r²SCAN gives O-vacancy defect near the interface between SiO2 and Si(110) (3.5 Å into the amorphous SiO2 from interface 1, at a site bonded to 2 Si) (remark: one site in one model; one charge is only metastable; not converged with the cell's size; the same calculation in HSE06 missed its lab check) an ε(+2/+1) − E_VBM, Si of -0.97 eV and an ε(+2/0) − E_VBM, Si of -1.45 eV.